compound	system	functional	lowest zone-center optical phonon frequency (negative if imaginary) [cm^-1]
beta1-NiZn	-1.6% biaxial strain in the (001) plane	PET-OMAD-S (machine-learned potential)	213.7